Within r2SCAN+rVV10+SOC, La2TeS (R-3m) is found to have an enthalpy of formation of -2.2 eV/atom.